Within r²SCAN, La3InO6 (P21/c) is found to have a calculated band gap of 4.5 eV.
Within GGA-PBEsol, RaPdSi (P213) is found to have a calculated band gap of 0.0 eV.
Mg2TaN3 (C2/m) was studied in HSE, where its calculated band gap equals 2.2 eV.
Cs8Ta8Si8PoS39 (P1) was studied in HSEsol, where its calculated band gap equals 1.4 eV.
Within B3LYP, Ba15LaAcSn15O48 (P1) (NM calculation) is found to have a calculated band gap of 2.9 eV.
RbBaCaTeO5F (P4/nmm) was studied in HSE, where its calculated band gap equals 4.4 eV.
Within HSE, GdCd7Zn8GeTe7Se8 (R3m) is found to have a calculated band gap of 0.8 eV.
rhombohedral germanium(II) telluride was studied in HSE, where its calculated band gap equals 0.8 eV. When it is measured, the optical gap is 0.5 eV.